Simulation summary

Mn9Nd7O28 (space group Pm, no. 6), temperature: 300 by r2SCAN -> relative weight of four-phonon processes in the scattering of heat-conducting phonons at 300 K (r2SCAN Boltzmann transport) 5.6 %, κ-weighted median phonon MFP (r2SCAN, BTE, 300 K) 58.1 nm
calcite-type chromium borate, temperature: 300 by r2SCAN -> relative weight of four-phonon processes in the scattering of heat-conducting phonons at 300 K (r2SCAN Boltzmann transport) 2.4 %, κ-weighted median phonon MFP (r2SCAN, BTE, 300 K) 74.6 nm
Sc7As3Se6 (space group P4/mmm, no. 123), temperature: 300 by r2SCAN -> relative weight of four-phonon processes in the scattering of heat-conducting phonons at 300 K (r2SCAN Boltzmann transport) 8.1 %, κ-weighted median phonon MFP (r2SCAN, BTE, 300 K) 47.1 nm
MnRaO3 (space group P63/mmc, no. 194), temperature: 300 by r2SCAN -> relative weight of four-phonon processes in the scattering of heat-conducting phonons at 300 K (r2SCAN Boltzmann transport) 14.5 %, κ-weighted median phonon MFP (r2SCAN, BTE, 300 K) 42.9 nm
Zn4B6O13 (space group I-43m, no. 217), temperature: 300 by r2SCAN -> relative weight of four-phonon processes in the scattering of heat-conducting phonons at 300 K (r2SCAN Boltzmann transport) 4.7 %
BaSr3Cu2O6 (space group Pmm2), temperature: 300 by r2SCAN -> relative weight of four-phonon processes in the scattering of heat-conducting phonons at 300 K (r2SCAN Boltzmann transport) 5.2 %, κ-weighted median phonon MFP (r2SCAN, BTE, 300 K) 29.6 nm
Mg4B6O13 (space group I-43m), temperature: 300 by r2SCAN -> relative weight of four-phonon processes in the scattering of heat-conducting phonons at 300 K (r2SCAN Boltzmann transport) 2.9 %
Co2CaSrN2 (space group P4/mmm, no. 123), temperature: 300 by r2SCAN -> relative weight of four-phonon processes in the scattering of heat-conducting phonons at 300 K (r2SCAN Boltzmann transport) 12.9 %, κ-weighted median phonon MFP (r2SCAN, BTE, 300 K) 31.2 nm
Mn3Mg2O8 (space group R-3m, no. 166), temperature: 300 by r2SCAN -> relative weight of four-phonon processes in the scattering of heat-conducting phonons at 300 K (r2SCAN Boltzmann transport) 3.7 %, κ-weighted median phonon MFP (r2SCAN, BTE, 300 K) 62.8 nm
Sn2Cu2Pt8Y5Lu5Sb8 (space group I-4, no. 82), temperature: 300 by r2SCAN -> relative weight of four-phonon processes in the scattering of heat-conducting phonons at 300 K (r2SCAN Boltzmann transport) 3.0 %, κ-weighted median phonon MFP (r2SCAN, BTE, 300 K) 97.2 nm
SnRu4TaYGe (space group P4/mmm, no. 123), temperature: 300 by r2SCAN -> relative weight of four-phonon processes in the scattering of heat-conducting phonons at 300 K (r2SCAN Boltzmann transport) 7.6 %, κ-weighted median phonon MFP (r2SCAN, BTE, 300 K) 21.2 nm, κ_L(isotopically pure)/κ_L(natural) − 1 (r2SCAN, 300 K) 12.5 %
BaHo2NiO5 (space group Immm), temperature: 300 by r2SCAN -> relative weight of four-phonon processes in the scattering of heat-conducting phonons at 300 K (r2SCAN Boltzmann transport) 10.0 %, κ-weighted median phonon MFP (r2SCAN, BTE, 300 K) 11.5 nm
NaMnAs (space group P4/nmm), temperature: 300 by r2SCAN -> relative weight of four-phonon processes in the scattering of heat-conducting phonons at 300 K (r2SCAN Boltzmann transport) 11.9 %, κ-weighted median phonon MFP (r2SCAN, BTE, 300 K) 19.1 nm
CuAg2SbS4 (space group I-42m, no. 121), temperature: 300 by r2SCAN -> relative weight of four-phonon processes in the scattering of heat-conducting phonons at 300 K (r2SCAN Boltzmann transport) 32.0 %, κ-weighted median phonon MFP (r2SCAN, BTE, 300 K) 7.7 nm
MnGe2O6 (space group P42/mnm, no. 136), temperature: 300, grain: 20 by r2SCAN -> relative weight of four-phonon processes in the scattering of heat-conducting phonons at 300 K (r2SCAN Boltzmann transport) 2.6 %, κ-weighted median phonon MFP (r2SCAN, BTE, 300 K) 88.0 nm
MoTlBr4 (space group P21/c, no. 14), temperature: 300 by r2SCAN -> relative weight of four-phonon processes in the scattering of heat-conducting phonons at 300 K (r2SCAN Boltzmann transport) 24.6 %, κ-weighted median phonon MFP (r2SCAN, BTE, 300 K) 1.8 nm